Computed values

- In3Al2P3Sb2 [Cm], (010) surface, 6.3 Å film: PBEsol+D3(BJ) (remark: doubtful: it includes the strain energy of another functional's geometry) surface energy 0.93 J/m²
- Nb11W [Immm], (001) surface, 14.7 Å film: HSE06 hybrid DFT (remark: doubtful: it includes the strain energy of another functional's geometry) surface energy 2.38 J/m²